Calculated properties

| crystal | system | functional | remark | result |
|---|---|---|---|---|
| In-doped Σ3 (111)[1$\bar{1}$0] symmetric tilt grain boundary in bcc Mo | one solute atom per 0.69 nm² | r²SCAN | this method missed its lab check | lowest segregation energy, referenced to a substitutional site in bulk Mo (negative values favour segregation) -1.17 eV |
| Pd at the coincidence interface of Mo(001) with TiN(001) | substituting on the most open Mo site, one solute atom per 0.79 nm², matched at 8:9 surface cells, rotated by 45°, TiN strained by -0.7% and -0.7% | r²SCAN | not checked against measurements; an idealized interface, with no sites tried inside the TiN | energy change on moving the solute from a substitutional site in bulk Mo to the segregation site -0.49 eV |